Task: estimate the HSE06 result for FeGeSbO6 (P-31c).
Answer: heat of formation -1.53 eV atom⁻¹

Task: estimate the LDA result for Zr3InN (Cmcm, orthorhombic).
Answer: heat of formation -1.12 eV atom⁻¹

Task: estimate the r2SCAN result for Ti3Br (Cmcm, orthorhombic) (non-spin-polarized).
Answer: heat of formation -0.09 eV atom⁻¹

Task: estimate the PBEsol result for Ba3Bi5 (Fdd2).
Answer: heat of formation -0.78 eV atom⁻¹

Task: estimate the r2SCAN result for double perovskite Ba2InNbO6.
Answer: heat of formation -2.91 eV atom⁻¹

Q: What does r²SCANh give for Ga24TiGe5O48 (P2/m, monoclinic)?
A: The heat of formation is -2.10 eV atom⁻¹.

Task: estimate the r2SCAN result for Sc3MoN4 (P2/c, monoclinic).
Answer: heat of formation -1.78 eV atom⁻¹

Task: estimate the r2SCAN result for Co24Ni5 (I-43m, cubic).
Answer: heat of formation 0.06 eV atom⁻¹

Q: What does r²SCAN+rVV10 give for RbCuTe3 (P21/c)?
A: The heat of formation is -0.38 eV atom⁻¹.

Q: What does r2SCAN give for GdCoSn2 (Cmcm, orthorhombic)?
A: The heat of formation is -0.39 eV atom⁻¹.

Task: estimate the HSE06 result for Ca4TiN4 (P-1, triclinic).
Answer: heat of formation -1.17 eV atom⁻¹

Q: What does r2SCAN give for Mn3Pt12In (P4/mmm)?
A: The heat of formation is -0.49 eV atom⁻¹.

Q: What does r2SCAN give for Pb5Nb3O12F (P63/m, hexagonal)?
A: The heat of formation is -2.15 eV atom⁻¹.

Q: What does r2SCAN give for Ag8Hg3Ge4WO16 (P1, triclinic)?
A: The heat of formation is -0.87 eV atom⁻¹.

Task: estimate the r2SCAN result for ZrNi3Ga2 (P-3m1, trigonal).
Answer: heat of formation -0.49 eV atom⁻¹

Q: What does r2SCAN give for MnCo2Ga3 (P4/mmm, tetragonal)?
A: The heat of formation is -0.17 eV atom⁻¹.

Task: estimate the r²SCAN+rVV10 result for Pd8ReSe15 (P1, triclinic).
Answer: heat of formation -0.17 eV atom⁻¹

Task: estimate the r²SCAN+rVV10 result for Sr2Bi2Te5 (P-3m1, trigonal).
Answer: heat of formation -1.02 eV atom⁻¹

Task: estimate the PBEsol result for Cs24Pr7CrO24 (Cm).
Answer: heat of formation -1.79 eV atom⁻¹

Task: estimate the r2SCAN result for TaV2C2 (P-3m1, trigonal) (non-spin-polarized).
Answer: heat of formation -0.55 eV atom⁻¹

Q: What does r2SCAN give for Ti5Ga3 (I4/mcm, tetragonal)?
A: The heat of formation is -0.51 eV atom⁻¹.

Task: estimate the r²SCAN+rVV10 result for In4As3Se (Pm-3m).
Answer: heat of formation -0.31 eV atom⁻¹

Task: estimate the PBEsol result for Cu3Au-type La3In (Pm-3m).
Answer: heat of formation -0.33 eV atom⁻¹

Task: estimate the r2SCAN result for Sm2MgPdO6 (P21/c, monoclinic).
Answer: heat of formation -2.71 eV atom⁻¹

Task: estimate the HSE06+D3 result for chalcopyrite CdSiSb2.
Answer: heat of formation 0.08 eV atom⁻¹

Task: estimate the r2SCAN result for CaSb2H2F14 (P21/c, monoclinic).
Answer: heat of formation -2.62 eV atom⁻¹

Q: What does r2SCAN give for MgPd6In (Fm-3m, cubic)?
A: The heat of formation is -0.47 eV atom⁻¹.

Q: What does r²SCAN+rVV10 give for Pt3Bi4Te2 (P3, trigonal)?
A: The heat of formation is -0.34 eV atom⁻¹.

Task: estimate the r2SCAN result for Ta2NbIr (Fm-3m, cubic).
Answer: heat of formation -0.45 eV atom⁻¹

Q: What does r2SCAN give for Nb6Pd7 (R-3m, rhombohedral)?
A: The heat of formation is -0.16 eV atom⁻¹.

Q: What does r²SCAN+U give for Ba(VO)2(AsO4)2 (Cc, monoclinic)?
A: The heat of formation is -2.20 eV atom⁻¹.

Task: estimate the r2SCAN result for Mg4In2N (I41/amd, tetragonal).
Answer: heat of formation -0.40 eV atom⁻¹